Simulation summary

Task: estimate the BLYP result for ordered Hf2.5Zr0.5O in #5 (remark: doubtful: it includes the strain energy of another functional's geometry).
Answer: E_f -1.35 eV/atom

Task: estimate the HSE result for a substitutional tantalum impurity at the calcium site (Ta_Ca) in Ca2RhAl3 in #166 (1 in every 8 substituted).
Answer: DOS near EF (about ±0.4 eV) 0.423 states/eV per atom

Task: estimate the GGA-PBEsol result for a neutral Ti vacancy in Sr4TaTi3O12 in Im-3m (40-atom cell).
Answer: DOS near EF (about ±0.4 eV) 0.406 states/eV per atom

Task: estimate the HSE result for Rb2NiSb2 in #63.
Answer: calculated minimum direct energy gap 1.445 eV

Q: What does r2SCAN+SOC give for Hf substituting for Y (10-fold site) in Y2NiGe6 in Pm (1 in 8) (remark: doubtful: it includes the strain energy of another functional's geometry)?
A: The ΔE_sub is 1.20 eV.

Q: What does r2SCAN+SOC give for the (001) TaIr surface in #51 (thickness t = 9.6 Å)?
A: The work function is 4.25 eV.

Task: estimate the r²SCAN result for CsRb2Cr3Se6 in Cm.
Answer: bulk modulus K 47 GPa

Q: What does r²SCAN give for the (001) surface of PtGeTe in P213 (15.6 Å film)?
A: The ionization potential is 4.87 eV.

Q: What does HSE give for a substitutional tantalum impurity at the gallium site (Ta_Ga) (4-fold site) in monoclinic Ga2O3 (1 in every 16 substituted) (remark: doubtful: the cell isn't fully relaxed)?
A: The calculated largest gap near EF is 3.666 eV, the calculated E_LUMO − E_HOMO is 0.000 eV, the cell spin magnetic moment is 0.500 μ_B and the maximum spin magnetic moment on a single atom is 0.312 μ_B.
Experimentally, undoped Ga2O3 (C2/m) has a band gap of 4.7 eV (approximate value).

Q: What does WC give for Sc3Al2As3Se3 in Pmm2?
A: The atomic volume is 27.2 Å³ per atom.

Task: estimate the r2SCAN+D3(BJ)-ATM result for the (110) Hf4PdCu surface in #123 (thickness t = 11.2 Å).
Answer: DOS near EF (about ±0.2 eV) 0.713 states/eV per atom

Q: What does r2SCAN+SOC give for PrAsTe in #62?
A: The maximum spin magnetic moment on a single atom is 1.888 μ_B and the max. abs. orbital moment on a single atom is 0.369 μ_B.

Q: What does MGGAC give for the (101) surface of PrZnSbO in P4/nmm (3.7 Å film)?
A: The magnetic moment per atom is 0.50 μB per atom.

Task: estimate the WC result for InBi in #64.
Answer: DOS near EF (about ±0.4 eV) 0.572 states/eV per atom

Task: estimate the r²SCAN result for Ir5Ni in #123.
Answer: atomic volume 13.7 Å³ per atom

Q: What does HSE give for the (010) Ti4MoBi surface in #12 (thickness t = 5.1 Å)?
A: The work function is 3.48 eV.